DFT results

* Ba<sub>3</sub>Se<sub>2</sub>Te (P-3m1): DFT (PBEsol) bulk modulus 37 GPa
* Nb<sub>6</sub>MoW<sub>2</sub>Pt<sub>3</sub> (Immm): PET-OMat-S (machine-learned potential) bulk modulus 211 GPa
* Sr<sub>2</sub>SnSiGe (Pm): PET-MAD-S 1.6 (machine-learned potential) bulk modulus 37 GPa
* WTaPd4 (P4/mmm): DFT (PBEsol) bulk modulus 223 GPa
* LaTiSi<sub>3</sub> (P6<sub>3</sub>/mmc): PET-OMAD-S (machine-learned potential) bulk modulus 104 GPa
* Ag2SnGeCl6 (R3): DFT (PBEsol) bulk modulus 14 GPa
* ordered Cd<sub>0.5</sub>Hg<sub>0.5</sub>Se<sub>0.75</sub>Te<sub>0.25</sub> (Pm): DFT-LDA bulk modulus 53 GPa
* Sn<sub>2</sub>ScSbS<sub>5</sub> (R3m): r2SCAN+rVV10 bulk modulus 30 GPa
* MoCu4Al3 (P4/mmm): DFT (PBEsol) bulk modulus 155 GPa
* ordered Zn<sub>0.25</sub>Hg<sub>0.75</sub>Se (Cm): DFT (PBEsol) bulk modulus 52 GPa
* Co<sub>2</sub>AgSi<sub>2</sub> (P4/mbm): MACE-MPA-0 (machine-learned potential) bulk modulus 193 GPa
* TaRhCo4 (F-43m): MACE-MPA-0 (machine-learned potential) bulk modulus 240 GPa
* HfPb2GeO8 (Cmmm): PET-OMAD-S (machine-learned potential) bulk modulus 168 GPa
* ordered Mg<sub>0.4</sub>Hg<sub>0.6</sub>S<sub>0.2</sub>Te<sub>0.8</sub> (R3m): DFT (PBEsol) bulk modulus 41 GPa
* TiRh<sub>2</sub>Zn (P4/mmm): PET-MAD-S 1.6 (machine-learned potential) bulk modulus 175 GPa
* Mo<sub>8</sub>Al<sub>3</sub>B (P422): DFT (PBEsol) bulk modulus 224 GPa